First-principles data

W2B (I4/mcm) (-3% biaxial strain in the (001) plane) was studied in PW91, where its DOS within ~0.2 eV of EF equals 0.550 states/eV per atom.

In2O3 (R-3) was studied in r²SCAN, where its calculated direct band gap equals 1.798 eV. When In2O3 (bixbyite, Ia-3) is measured, the band gap is 2.9 eV (direct).

Within PBEsol, TaSi4C5 (R3m) is found to have a V/N of 11.1 Å^3/atom.

Within Tersoff (force field), Ge5Si7 (P3m1) is found to have a V/N of 21.1 Å^3/atom.